| compound | symmetry | functional | result |
|---|---|---|---|
| NiCuLaGe2 | I-4m2, no. 119 | MACE-MPA-0 (machine-learned potential) | stiffness matrix element C44 47.83 GPa; polycrystalline Poisson's ratio ν (Hill average) 0.294; aggregate compressional wave velocity VP 4.524 km s⁻¹; polycrystalline shear wave velocity 2.444 km s⁻¹; Debye temperature ΘD from the average sound velocity 310.3 K |
| AlAgPtMo | F-43m, no. 216 | DFT (PBEsol) | total magnetic moment per atom 0.25 μB per atom |
| Ni2Pt2CoMn | P2/m, no. 10 | hybrid DFT (HSE06) | calculated band-gap energy 0.00 eV |
| SnMg2S4 | P-3m1, no. 164 | MACE-MPA-0 (machine-learned potential) | bulk modulus B 48 GPa |